First-principles data

ZrMo$_{2}$N$_{3}$ in P6$_{3}$/mcm by HSE06 -> DOS near E$_{F}$ (about ±0.4 eV) 0.388 states/eV per atom
GeSi$_{8}$C$_{3}$ in Pmm2, neutral Si-on-C antisite (Si$_{\mathrm{C}}$) (next to 1 C), 24-atom cell by PBEsol -> DOS near E$_{F}$ (about ±0.4 eV) 0.128 states/eV per atom
TaTi$_{2}$C$_{3}$ in P-3m1, B dopant on a C site (B$_{\mathrm{C}}$) (next to 3 Ta and 3 Ti), 1 in 12 by optPBE-vdW -> DOS near E$_{F}$ (about ±0.4 eV) 0.253 states/eV per atom
Hf2AlGe4 in P-4m2 by PBEsol -> DOS near E$_{F}$ (about ±0.4 eV) 0.257 states/eV per atom
NbIr3 in Pm-3m, Sc substituting for Nb, 1 in 8 by LAK -> DOS near E$_{F}$ (about ±0.4 eV) 0.406 states/eV per atom
ZrTi$_{2}$V in P4/mmm by r2SCAN-L -> DOS near E$_{F}$ (about ±0.4 eV) 1.571 states/eV per atom
Ta$_{2}$CrC$_{3}$ in P-3m1, Nb dopant on a Cr site (Nb$_{\mathrm{Cr}}$), 1 in 8 by PBEsol -> DOS near E$_{F}$ (about ±0.4 eV) 0.440 states/eV per atom, electron spin polarization in an energy window around E$_{F}$ 19.91 %, total magnetization of the cell 11.24 μ_B, largest local spin magnetic moment μ$_{spin}$ 1.613 μ_B
Zr$_{2}$PdAu$_{3}$ in P4mm by HSE12s -> DOS near E$_{F}$ (about ±0.4 eV) 0.301 states/eV per atom
Zr3GaC2 in P63/mmc by HSE06 -> DOS near E$_{F}$ (about ±0.4 eV) 0.202 states/eV per atom
ordered SrMg$_{0.5}$Zn$_{0.5}$ in P4/mmm, Li dopant on a Zn site (Li$_{\mathrm{Zn}}$), 10% Li by HISS -> DOS near E$_{F}$ (about ±0.4 eV) 0.709 states/eV per atom
hexagonal Nb$_{5}$Si$_{3}$, Hf dopant on a Nb site (Hf$_{\mathrm{Nb}}$) (8-fold site), 10% Hf by AM05 -> DOS near E$_{F}$ (about ±0.4 eV) 0.754 states/eV per atom
LiScRu$_{2}$O$_{6}$ in Pmc2$_{1}$ by N12 -> DOS near E$_{F}$ (about ±0.4 eV) 0.699 states/eV per atom